## VW5Mo6 in Immm, neutral vacancy on the Mo sublattice (next to 1 V and 7 W), 24 atoms per supercell, pure elements as reference
MACE-MPA-0 (machine-learned potential) results
E_form: 3.61 eV

## MgCd3SeTe3 in Pm
PBEsol results
speed of sound (longitudinal, polycrystalline): 3.384 km/s
transverse sound velocity vt of the polycrystalline aggregate: 1.618 km/s
Debye temperature ΘD from the average sound velocity: 170.0 K

## Ba2Zn3HgAl2Ge2 in C2
PET-OMat-S (machine-learned potential) results
bulk modulus B0: 47 GPa

## MgCd3S2Se2 in Fmm2, As substituting for S, 1 in 8
r2SCAN+rVV10 results
computed largest energy gap near the Fermi level: 0.918 eV
computed occupied-unoccupied gap: 0.221 eV

## BaSnS3 in Pnma, (001) surface, 14.5 Å thick
HSE06 results
specific surface energy: 0.55 J/m^2

## Mg2Pd3Zn4 in C2/m
HSE06 results
D(E) averaged from about 0.2 eV below to about 0.2 eV above EF: 0.225 states/eV per atom

## CuAuSn in F-43m, (110) surface, 6.4 Å thick
r2SCAN results
remark: doubtful
D(E) averaged from about 0.2 eV below to about 0.2 eV above EF: 0.364 states/eV per atom

## Ba2MgCu3Sb4 in C222, Pt incorporated on the Cu sublattice (4-fold site), on 1 of 9 sublattice sites
BEEF-vdW results
D(E) averaged from about 0.4 eV below to about 0.4 eV above EF: 0.250 states/eV per atom

## Ca2SCl2 in R-3m, Se incorporated on the S sublattice, on 1 of 7 sublattice sites
rev-vdW-DF2 results
ΔE_sub: 0.55 eV

## PbI2 in P3m1, two-dimensional (2D) nanosheet, 1-layer slab
r2SCAN+rVV10 results
cleavage energy Ecl: 0.18 J/m^2

## Zr2V3Ru in P6_3/mmc, Ti incorporated on the Zr sublattice, on 1 of 12 sublattice sites
r2SCAN+SOC results
D(E) averaged from about 0.4 eV below to about 0.4 eV above EF: 0.953 states/eV per atom

## La4AuZn2Al in C2/m
PBEsol results
D(E) averaged from about 0.4 eV below to about 0.4 eV above EF: 0.875 states/eV per atom

## Cd3SSeTe in Cc
r2SCAN+D4 results
average volume per atom: 29.2 Å³/atom

## cubic SrTiO3
MACE-MPA-0+D3(BJ) (machine-learned potential) results
bulk modulus B0: 180 GPa
measured: bulk modulus = 174 GPa

## tI32-BaGe3, Ca incorporated on the Ba sublattice (12-fold site), on 1 of 8 sublattice sites
MACE-MPA-0 (machine-learned potential) results
ΔE_sub: 0.23 eV

## AlGeO3 in P-31m
MACE-MPA-0 (machine-learned potential) results
enthalpy of formation: -2.37 eV/atom